Computed values

revPBE predicts that the La-Cu-Ni compound LaCu$_{4}$Ni (Cmmm) has a density of states within about 0.2 eV of the Fermi level of 0.531 states/eV per atom.

DFT (PBEsol) gives Cd$_{3}$MnTe$_{4}$ (cadmium manganese telluride) (Pmm2) (ε$_{biax}$ = +4.5% in the (001) plane) a volume of 33.5 Å³/atom.

DFT (PBEsol) predicts that In2PSb (R3m) has a volume of 29.6 Å³/atom.

PW91 predicts that MgSc$_{6}$HfO$_{12}$ (magnesium scandium hafnium oxide) (C2) has a hole mass (harmonic mean over directions) of 2.916 m_e.

PBE0@PBE predicts that NaNbSe$_{2}$ (sodium niobium selenide) (P6$_{3}$/mmc) (ε$_{biax}$ = +2.4% in the (0001) plane) has a calculated band gap of 1.47 eV.

DFT (PBEsol) gives VO2 (Pbca) (on the lattice of TiO2) a density of states within about 0.4 eV of the Fermi level of 0.533 states/eV per atom, a spin polarisation near the Fermi level of 94.49 % and a largest spin moment on one atom of 1.079 μB.

GW (G₀W₀@PBE) gives ScCu$_{2}$GaO$_{4}$ (scandium copper gallium oxide) (P$\bar{3}$m1) (3 GPa) a calculated smallest direct gap of 2.998 eV.

DFT (PBEsol) predicts that Ca$_{2}$H$_{3}$PO$_{6}$ (P$\bar{6}$2m) (+3.6% [0001] uniaxial strain, lateral dimensions fixed) has an electron effective mass of 0.51 m_e.

r2SCAN meta-GGA predicts that Sc$_{5}$In$_{2}$N$_{7}$ (scandium indium nitride) (C2/m) (ε$_{biax}$ = -0.75% in the (001) plane) has a longest distance from N to its first shell of neighbours of 2.331 Å and a strain normal to the (001) plane of 0.411 %.

PBE+D3(BJ) predicts that VTaSe$_{4}$ (vanadium tantalum selenide) (P$\bar{6}$m2) (opposite spins on successive (10$\bar{1}$0) layers) has a volume of 20.3 Å³/atom.

DFT (PBE) gives TiW3Co8 (P-4m2) (remark: doubtful: it includes the strain energy of another functional's geometry) a formation energy of -0.04 eV/atom.

DFT (PBEsol) gives Ba$_{2}$Fe$_{4}$P$_{3}$Br$_{3}$ (Amm2) (+1.5% strain applied along the [100] axis) a density of states within about 0.4 eV of the Fermi level of 0.659 states/eV per atom, a spin polarisation near the Fermi level of -30.35 %, a largest spin moment on one atom of 2.447 μB, an energy relative to the unstrained cell of 0.828 meV/atom and a uniaxial stress, positive in tension of 0.907 GPa.